r²SCAN+U run on Y2VO5 (C2/c) (remark: without LO-TO splitting) finished: top zone-centre optical mode = 813 cm⁻¹
r²SCAN and r²SCAN+rVV10 run on CaSn3S4 (Pm) (remark: signs depend on the cell's orientation) finished: Pockels coefficient r62 = -9.65 pm/V, Pockels coefficient r11 = -5.28 pm/V, Pockels coefficient r53 = -4.73 pm/V, Pockels coefficient r21 = -4.05 pm/V, Pockels coefficient r51 = 3.70 pm/V, Pockels coefficient r33 = -3.68 pm/V